DFT results

At the r2SCAN meta-GGA level, barium hexafluoroplumbate(IV) (space group R-3) shows a ρ of 6.33 g/cm³, an E_compound − E_competing phases of -29 meV/atom and a cohesion energy of 4.23 eV per atom.